According to HSE06, cubic delta-Bi2O3 has a computed energy gap of 0.00 eV. Experimentally, Bi2O3 (phase not stated) has a band gap of 2.8 eV (n-type electrode).

According to AM05, GaPt7 (Fm-3m) (on the lattice of LiPt7) has an electronic density of states near the Fermi level (within about 0.2 eV) of 1.079 states/eV per atom.